Computed values

compound, space group, case, functional, remark, energy of substitution [eV]
Ga1 In1 S1 Se1, R3m, "Cl on the S site (Cl_S) (next to 3 In), site fraction 1/8", LDA, doubtful: it includes the strain energy of another functional's geometry, 0.5
Ge2Si3C3Sn2, P3m1, "P substituting for C (site 1 of 3), 1 in 9", r²SCAN, doubtful: it includes the strain energy of another functional's geometry, 0.1
Ge1 Si1, R3m, "Bi on the Ge site (Bi_Ge) (site 3 of 5), site fraction 1/20", PET-MAD-S 1.6 (machine-learned potential), -, 1.6
S7 Se1 W4, P3m1, "As on the Se site (As_Se), site fraction 1/4", r2SCAN+rVV10, -, 1.7
KNO3, R3m, "Ba substituting for K, 1 in 7", PBE, doubtful: it relaxed to a cell whose proportions differ from the given one's by over 8%, -1.0
Ni2Al5, P63/mmc, "Fe substituting for Ni (9-fold site), 1 in 8", MACE-MPA-0 (machine-learned potential), -, 0.3
Ti4CN3, P4/mmm, "S substituting for N (site 2 of 2), 1 in 12", MACE-MPA-0 (machine-learned potential), -, 2.4
Mo1 S2 Se2 W1, P3m1, "Te on the Se site (Te_Se) (next to 3 Mo), site fraction 1/8", LDA, doubtful: it includes the strain energy of another functional's geometry, 0.9